With r²SCAN+rVV10, we obtain for the reaction Hf-O + H2 → Hf-H + H-O of one molecule with one Hf-O bond in a-HfAl<sub>2</sub>O<sub>5</sub> (site: one bond selected for low TS energy, length: 2.09 Å, attacked Hf neighbours: 6 O, leaving O neighbours: 2 Al + 1 Hf, angles to the bond at O: 99°, 111°) (remark: a learned potential made the glass) a zero-point correction to the energy of the molecule beside the bond before it reacts (relative to the free gas and the empty glass) of 0.20 eV.
With GGA-PBEsol, we obtain for the band of the Si-O stretch of O bonded to Si and Zr (mixed with the Zr-O stretch of O bonded to Si and Zr; one mode per cell) at the reacting site after the step Zr-O-H* + HfCl4 → Zr-O-HfCl3* + HCl (earlier: ZrCl4 binds at O-H and loses Cl as HCl, then H2O replaces the grafted group's Cl with OH, releasing HCl (three times)) on SiO<sub>2</sub>(101) (α-cristobalite, 4.9 single silanols/nm²) (cell area 1.6 nm²) (remark: not checked against measurements; the product may have lower forms; rough, from few k-points) an infrared intensity (per cell, summed over both in-plane directions) of 170 km/mol.
Calculations on threefold-coordinated Si atom bonded to two Si and one O, close to the SiO<sub>2</sub>/Si(001) interface (1.2 Å into the Si from interface 1, total charge 0, reaction: Si-F + H2O → Si-OH + HF) with HSE (remark: one path at one site in one model; an end point may not be fully relaxed; not checked against measurements) yield a forward barrier of 1.62 eV, a reverse barrier of 1.13 eV and a reaction energy (final less initial state) of 0.50 eV.
With CCSD(T)//ωB97X-D3(BJ), we obtain for the protolytic cleavage of a ligand from InF<sub>3</sub> by HN(CH<sub>3</sub>)<sub>2</sub> yielding In(N(CH<sub>3</sub>)<sub>2</sub>)F<sub>2</sub> and HF in the gas phase a reaction enthalpy at 298 K of 17.3 kJ/mol.
Calculations on a Ga atom (bonded to 5 O; 3.52 Å from the defect) at an O vacancy with one H 3.6 Å away (charge -1; as H on metal; the missing O was bonded to 4 Zn; the metals nearest to the vacant site are Zn at 1.6 Å, In at 1.6 Å, Zn at 1.9 Å, Zn at 3.3 Å and Zn at 3.5 Å) in amorphous In-Ga-Zn oxide (In:Ga:Zn = 1:3:6) with r²SCAN (remark: not checked against measurements; a learned potential made the glass; metals trap two of the electrons, and in HSE06 such forms are almost never as stable as charge +1; without the cell's charged background, about 0.2 eV higher per unit of positive charge; with the core hole its sign may differ) yield an initial-state Ga 1s binding-energy shift (relative to its element's mean in the defect-free film) of -0.15 eV and an initial-state Ga 1s binding-energy shift (relative to the same atom without the defect) of 0.05 eV.
Calculations on Mo(CH2CHCH2)Cp(CO)2 adsorbed on Mo(321) precovered with 10.8 NH per nm² (surface cell area 1.67 nm²) with r²SCAN+rVV10//rev-vdW-DF2 (remark: the same calculation in rev-vdW-DF2 missed its lab check on clean surfaces; an adsorbed state may be short-lived; it may split as it lands; an adsorbate's ring lies on the surface, and has nearly left its metal; it binds differently on the clean surface) yield a change in adsorption energy from the clean surface (positive if weaker) of 5.53 eV.
Calculations on a wurtzite AlN(0001) capacitor with short-circuited Cr(111) electrodes (single-domain film of 8 cation layers, sharp interfaces, bcc Cr electrodes strained to the film lattice) with spin-polarized r²SCAN+rVV10 on geometries relaxed without spin (remark: the same calculation in HSE06 missed its lab check; an electrode reconstructed) yield an electron barrier (interface that the polarization points away from) of 2.24 eV, an electron barrier (interface that the polarization points toward) of 2.66 eV, a hole barrier (interface that the polarization points away from) of 2.70 eV and a hole barrier (interface that the polarization points toward) of 2.28 eV.
Calculations on an added Si atom (bonded to 3 O at 1.64 to 1.73 Å and 1 W at 2.68 Å; 2.0 Å into the monoclinic HfO2(010) from the electrode's outer plane) at Si on Hf's site (2.0 Å into the monoclinic HfO2(010) from the electrode's outer plane) in a stack of W(110)/m-HfO<sub>2</sub>(010)/W(110) MIM structure with 5.6 added oxygen atoms per nm² with r²SCAN (remark: one small model of the interface; includes a wider rearrangement of the stack) yield a Bader charge of Si (ground state) of 2.31 e and a gain of electrons on the atom with a core hole (in the bands within about 1 eV of the Fermi level) of 0.04.
Calculations on rutile TiO2 with 2 Al for Ti and 1 O vacancy in 8 formula units (lowest arrangement found, (110) film strained 50% of the way to the lattice of SnO2, space group P1, the ideal rutile cell's axes a ≤ b) with GGA-PBEsol (remark: not checked against measurements; the film keeps a shear from its dopants' order; its symmetry isn't settled) yield a lattice constant a of 4.545 Å, a lattice constant b of 4.547 Å and a lattice constant c of 3.080 Å.
With r²SCAN, we obtain for an O atom (bonded to 1 In and 2 Zn; to 2 In and 2 Zn without the defect; 3.29 Å from the defect) at interstitial H (charge -1; as a hydroxyl; nearest metals Zn at 2.4 Å, Ga at 2.6 Å, Zn at 2.6 Å, Ga at 2.7 Å and Zn at 2.8 Å) in amorphous In-Ga-Zn-O (In:Ga:Zn = 1:1:4) (remark: not checked against measurements; a learned potential made the glass; the structure isn't a minimum in HSE06; it may ionize in a larger cell; metals trap two of the electrons, and in HSE06 such forms are almost never as stable as charge +1; includes a lasting rearrangement of the glass; without the cell's charged background, about 0.2 eV higher per unit of positive charge; with the core hole its sign may differ) an initial-state O 1s binding-energy shift (relative to its element's mean in the defect-free film) of -0.03 eV and an initial-state O 1s binding-energy shift (relative to the same atom without the defect) of 0.32 eV.
With binary-encounter-Bethe (BEB) theory on G0W0 levels//ωB97X-D3(BJ), we obtain for gaseous Sb(CF3)3 (name: tris(trifluoromethyl)antimony) (remark: not checked against measurements) an electron energy at the peak of the ionization cross section of 110 eV.
Calculations on the reaction Al-O + HF → Al-F + H-O of one molecule with one Al-O bond in amorphous MgAl2O4 (at one 1.73 Å bond picked as typical, with the attacked Al bonded to 4 O, and the leaving O to 2 Al and 2 Mg at angles of 118°, 127° and 130° to the bond, in the product) with r²SCAN+rVV10 (remark: a learned potential made the glass; other bonds change too; the molecule falls apart with no barrier; the attacked bond doesn't fully break) yield a distance from the attacked Al to the leaving O of 1.82 Å, a distance from the attacked Al to the molecule's F of 1.82 Å, a distance from the molecule's F to the transferred H of 3.05 Å and a distance from the leaving O to the transferred H of 0.99 Å.
Calculations on the reaction dmap* → CH3N(CH3)CH2C(CH3)O* + H* on Al/Cu-terminated θ-CuAl2(101) (dmap: 1-dimethylamino-2-propoxide) with harmonic transition-state theory on RPBE//rev-vdW-DF2 (remark: the barrier may be too low, as DFT didn't follow the whole path) yield a log10 of the forward rate constant in s⁻¹ (200 °C) of -2.7, a log10 of the forward rate constant in s⁻¹ (300 °C) of 0.1, a log10 of the forward rate constant in s⁻¹ (400 °C) of 2.1 and a log10 of the backward rate constant in s⁻¹ (300 °C, per site at unit coverages) of 6.8.
Calculations on the reaction AlMe* → Al* + Me* (further dissociation; following AlMe3 → AlMe2* + Me* and then AlMe2* → AlMe* + Me*; the grafted Al is bonded to three Cu of the surface) on clean (111) surface of Cu (0.88 nm² surface cell) with RPBE//r²SCAN+rVV10 (remark: not checked against measurements) yield an activation barrier of 1.88 eV and a reverse barrier of 0.06 eV.
With LAK on r²SCAN geometries, we obtain for a Ga atom (bonded to 4 O; 2.79 Å from the defect) at an O vacancy holding two H (charge +2; as one H on metal and a hydroxyl; the missing O was bonded to 3 Ga; nearest metals Ga at 1.9 Å, Ga at 2.0 Å, Ga at 2.1 Å, Zn at 3.0 Å and Ga at 3.1 Å) in non-crystalline Ga-Zn oxide of metal composition Ga:Zn = 5:1 (remark: such values missed their lab check; a learned potential made the glass) a quadrupole coupling C_Q of ⁷¹Ga of 14.1 MHz.
With RPBE//rev-vdW-DF2, we obtain for SiH2I2 adsorbed on Si-terminated tetragonal MoSi2(112) precovered with 6.5 Br per nm² (1.24 nm² cell) (remark: the same calculation in rev-vdW-DF2 missed its lab check on clean surfaces; the surface itself rearranges; the layer has a lower arrangement that the search missed) an adsorption energy (negative if bound) of 0.28 eV and a change in adsorption energy from the clean surface (positive if weaker) of 0.10 eV.
With DD-r²SCAN, we obtain for Ta replacing Hf complexed with Al replacing Hf in HZO (HfZrO<sub>4</sub>) in Pc, monoclinic (atomically ordered alloy, global-minimum geometry for each charge state q) (remark: the supercell may bias an open shell's anisotropy; not checked against measurements) a slope of the formation energy with tensile biaxial strain in the (001) plane (charge +1, Fermi level at the valence band top) of 121 meV/% and a slope of the formation energy with tensile strain under uniaxial stress along [100] (charge +1, Fermi level at the valence band top) of -7 meV/%.
With HSE06 on r²SCAN+rVV10 geometries, we obtain for polar orthorhombic (Pca21) ZrO<sub>2</sub> ((011) film at +1% in-plane biaxial strain, single-domain switching via the tetragonal structure) (remark: not checked against measurements) a switching barrier of 43.6 meV per formula unit.
With binary-encounter-Bethe (BEB) theory on G0W0 levels//ωB97X-D3(BJ), we obtain for gaseous In(SiH3)2 (name: bis(silyl)indium) (remark: not checked against measurements) a total electron-impact ionization cross section at 50 eV of 14.7 Å², a total electron-impact ionization cross section at 70 eV of 14.6 Å², a total electron-impact ionization cross section at 100 eV of 13.6 Å², a total electron-impact ionization cross section at 200 eV of 10.2 Å², a total electron-impact ionization cross section at 500 eV of 5.85 Å² and a total electron-impact ionization cross section at 1000 eV of 3.53 Å².
With LAK ΔSCF on r²SCAN geometries, we obtain for an N atom (bonded to 6 Ti at 2.12 to 2.27 Å; 2.9 Å from the defect's centre; 2.2 Å into the electrode from the electrode's outer plane) at O on N's site (in the electrode's outer plane) in a stack of amorphous ZrO<sub>2</sub> layer between (001)-oriented TiN electrodes with an additional 5.2 oxygen atoms per square nanometre (remark: atoms' shifts narrowly missed their lab check; one small model of the interface) a core-level N 1s binding energy (from the Fermi level, calibrated to one measured line) of 396.89 eV and a core-level N 1s binding-energy shift (relative to the mean line inside the electrode without the defect) of -0.34 eV.
Calculations on a single C adatom on the Zn(0001) surface with transition-state theory on PBEsol (remark: the same calculation in r2SCAN+rVV10 missed its lab check on barriers; the adatom is partly embedded, or the surface buckles under it; the prefactor is assumed, and may be tenfold off) yield a rate per path of hopping in the easiest direction (25 °C) of 58000 s⁻¹, a rate per path of hopping in the easiest direction (100 °C) of 3e+06 s⁻¹, a rate per path of hopping in the easiest direction (250 °C) of 2.9e+08 s⁻¹ and a rate per path of hopping in the easiest direction (400 °C) of 3.9e+09 s⁻¹.
Calculations on the transformation of H<sub>2</sub>O<sub>2</sub> plus Zn(OH)(SeH)(H<sub>2</sub>O)<sub>2</sub> into H<sub>2</sub>O plus Zn(OH)(OSeH)(H<sub>2</sub>O)<sub>2</sub> under aqueous conditions (un-ionized molecules at 1 M in pure water, without explicit solvation) with r²SCAN-D4/SMD//B3LYP-D4 (remark: checked against only a few measurements) yield a Gibbs energy of reaction at 25 °C of -150.2 kJ/mol.
Calculations on the reaction Rh(CH2CHCHCH2)(Cp)* + O* → Rh(Cp)* + CH2CHCH(CH2)O* on Rh(100) with optB88-vdW//rev-vdW-DF2 (remark: this method puts whole depositions too far uphill; an adsorbate's ring lies on the surface, and has nearly left its metal) yield a reaction energy (each species adsorbed separately) of 0.13 eV.
With r²SCAN, we obtain for one impact of a neutral 5 eV O atom on single layer of WSe<sub>2</sub> (incidence along the surface normal, lateral distance 0.51 Å to an Se at the top and 1.48 Å to a W 1.7 Å below the top, slab temperature 0 K, at peak projectile force) (remark: not checked against measurements; one trajectory, not a mean) a potential energy (relative to the slab at rest and the projectile far away) of 3.64 eV.
With rev-vdW-DF2, we obtain for the band of the antisymmetric Si-O stretch of O bonded to C and Si (mixed with the O-C stretch of CH3 bonded to O; one mode per cell) at the reacting site after the step Si-H* + Si(nPr)(OMe)3 → Si-Si(nPr)(OMe)2* + MeOH on H-passivated Si(100)-2×1 surface made up of H–Si–Si–H dimers (cell area 1.2 nm²) (remark: the product may have lower forms) a mean length of the stretching bonds of 1.663 Å.
Calculations on a single Au adatom at a close-packed step of W(110) with transition-state theory on r²SCAN+rVV10 (remark: this method missed its lab check on barriers; the slab's magnetism may be an artefact) yield a rate per path of hopping on the terrace (25 °C) of 4.1e+07 s⁻¹, a rate per path of hopping on the terrace (100 °C) of 3.1e+08 s⁻¹, a rate per path of hopping on the terrace (250 °C) of 3.2e+09 s⁻¹ and a rate per path of hopping on the terrace (400 °C) of 1.2e+10 s⁻¹.
With PBE0-D3(BJ)/SMD//B3LYP-D4, we obtain for the aqueous oxidation of the Si-Si bond of SiH(SiH3)(OH)-SiH3 (a cluster model of silicon) by ClO⁻ (3 further explicit waters, etchant at 1 mol/L, one-step oxidation) (remark: this method missed its lab check) a Gibbs energy of the reactant complex relative to the separated reactants (25 °C) of 9.8 kJ/mol, a Gibbs energy of the transition state relative to the separated reactants (2 Si-O bonds form, Si-Si breaks and O-Cl breaks, 25 °C) of 42.8 kJ/mol and a Gibbs energy of the product complex relative to the separated reactants (25 °C) of -464.5 kJ/mol.
With LAK on r²SCAN geometries, we obtain for an O atom (bonded to 2 In and 2 Zn; 2.94 Å from the defect) at an O vacancy (charge 0; the missing O was bonded to 2 In and 2 Zn; nearest metals In at 1.5 Å, Zn at 2.0 Å, In at 2.5 Å, Zn at 2.5 Å and Zn at 3.3 Å) in non-crystalline In-Zn oxide of metal composition In:Zn = 1:5 (remark: such values missed their lab check; a learned potential made the glass; includes a lasting rearrangement of the glass; the sign means little, as η is near 1) a quadrupole coupling C_Q of ¹⁷O of -1.58 MHz.
Calculations on interstitial Si near the interface of HfO2/SiO2 on Si(001) (2.2 Å into the amorphous SiO2 from interface 2, the first interface of SiO2 with HfO2, bonded to 4 O at charge +2, bonded to 2 O at charge 0, Fermi level at the VBM of Si, against Si) with HISS (remark: one site in one model; includes a wider rearrangement of the stack; the defect moves or rebonds away from this site; not converged with the cell's size; its depth differs with its charge; not checked against measurements) yield a formation energy (charge +2) of 0.30 eV.
With r²SCAN+rVV10//rev-vdW-DF2, we obtain for the bond scission of adsorbed Co(CH<sub>2</sub>CHCH<sub>2</sub>)(CO)<sub>3</sub> that gives Co(CH<sub>2</sub>CHCH)(CO)<sub>3</sub>* and H* on cobalt (0001) (remark: the same calculation in rev-vdW-DF2 missed its lab check; its magnetic state may differ from rev-vdW-DF2's; it probably has a faster way to split) an energy of the transition state relative to the gas-phase reactant of -1.97 eV.
Calculations on the reaction between surface-bound AlCl and H that leaves Al and HCl adsorbed on a Ni<sub>2</sub>Al<sub>3</sub>(10-11) surface terminated by aluminum with rev-vdW-DF2 (remark: this method missed its lab check; probably too high; only an estimate, as no saddle converged) yield an activation barrier from the separately adsorbed reactants of 2.30 eV.
Calculations on the aqueous cleavage of the Ga-O bond of Ga(OH)2(H2O)-OZn(OH)(H2O)2 (a cluster model of an oxide of In, Ga, Zn or Sn, such as IGZO or ITO) by HF with H3O⁺ (extra explicit H2O: 3, etchant: 1 mol/L, preassociated, pathway: metal binds incoming ligand first) with ωB97M-V/C-PCM//B3LYP-D4 (remark: this method missed its lab check; includes the metal's uptake of water; the metal may hold too few waters; forms with a further bridge, which can be much lower, were left out) yield a Gibbs energy of the reactant complex relative to the separated reactants (25 °C) of -96.9 kJ/mol, a Gibbs energy of the first transition state relative to the separated reactants (Ga-F forms, 25 °C) of -74.1 kJ/mol and a Gibbs energy of the second transition state relative to the separated reactants (Ga-O breaks and 2 H transfers, 25 °C) of -69.7 kJ/mol.